Computed values

| Formula | Space group | Case | Method | Ground-state q_Bader(Ga) [e] | Bader charge difference Δq of Ga (defective minus pristine crystal) [e] |
|---|---|---|---|---|---|
| beta-Ga2O3 | C2/m | O_i-Hf_Ga pair, charge -1, on the Ga site with 6 O at 1.94 to 2.07 Å, atom: Ga with 5 O at 1.89 to 1.91 Å, 1.9 Å from the defect | r²SCAN | 1.95 | 0.04 |